[harmonic transition-state theory on r²SCAN+rVV10//rev-vdW-DF2] *CoCl₂ + *SiI₃ → *CoCl + *SiClI₃ on the mixed Co/Si-terminated CoSi(100) surface (remark: the same calculation in rev-vdW-DF2 missed its lab check on barriers; the energy of spin polarization is rev-vdW-DF2's; only an estimate, as no saddle converged; the slab's lower magnetic state isn't used; further bonds break past the saddle): log10 of the forward rate constant in site⁻¹ s⁻¹ at 200 °C and unit coverages = 4.9, log10 of the forward rate constant in site⁻¹ s⁻¹ at 300 °C and unit coverages = 6.4, log10 of the forward rate constant in site⁻¹ s⁻¹ at 400 °C and unit coverages = 7.4
[harmonic transition-state theory on rev-vdW-DF2] reaction Mo(Cp)* → Mo(cyclo[CCHCHCHCH])* + H* on Mo(111) (remark: this method missed its lab check on barriers): log10(kf/s⁻¹) at 200 °C = 1.3, log10(kf/s⁻¹) at 300 °C = 3.3, log10(kf/s⁻¹) at 400 °C = 4.7, log10 kb (s⁻¹ per site, unit coverages) at 300 °C = 4.3